Simulation summary

Hf2MnCdC [#123]
functional: PBEsol
bulk modulus B: 179 GPa

CrSn12 [#204]
functional: PBEsol
bulk modulus B: 54 GPa

Au3PSe4 [#31]
functional: PBEsol
bulk modulus B: 49 GPa

TiNi2Ga [#123]
functional: PBEsol
bulk modulus B: 171 GPa

LaAuGa6 [#123]
functional: PET-OMAD-S (machine-learned potential)
bulk modulus B: 73 GPa

KVHFBr2 [#47]
functional: SevenNet-0 (machine-learned potential)
bulk modulus B: 34 GPa

YbHg2P2 [P-3m1]
functional: HSE06
bulk modulus B: 59 GPa

CaBeNH [#156]
functional: HSE06
bulk modulus B: 89 GPa

Fe4Co5 [#139]
functional: r²SCAN
bulk modulus B: 194 GPa

Cs3Au2I [#123]
functional: PBEsol
bulk modulus B: 14 GPa

AgInGeS4 [I-4]
functional: MACE-MPA-0+D3(BJ) (machine-learned potential)
bulk modulus B: 35 GPa

Sc4CSb2 [I4/mmm]
functional: HSE06
bulk modulus B: 85 GPa

γ′-Ni3Al [#221]
functional: HSE03
bulk modulus B: 178 GPa
experiment: bulk modulus 179 GPa (from single-crystal elastic moduli)

Hf2NbGa [#63], using the Hf2NbAl cell parameters
functional: PBEsol
bulk modulus B: 123 GPa

face-centered cubic Ni
functional: PBEsol
bulk modulus B: 232 GPa
experiment: bulk modulus 180 GPa (fcc)

Zr7AlN2 [#225]
functional: HSE06
bulk modulus B: 149 GPa

Ti6AgSe8 [#148]
functional: r²SCAN
bulk modulus B: 55 GPa

GaSeS [Pmna]
functional: PET-MAD-S 1.6 (machine-learned potential)
bulk modulus B: 30 GPa

In4GeSb2Te [#121]
functional: r²SCAN
bulk modulus B: 43 GPa

TiCoNiCu [#47]
functional: PBEsol
bulk modulus B: 207 GPa

Y4AlS3 [#139], using the Y4InS3 cell parameters
functional: PBEsol
bulk modulus B: 72 GPa

V3MoC4 [#74]
functional: MACE-MPA-0 (machine-learned potential)
bulk modulus B: 345 GPa

Mg2MnSe3 [#44]
functional: PBEsol
bulk modulus B: 51 GPa

K2ZrTaS6 [#225]
functional: PBEsol
bulk modulus B: 77 GPa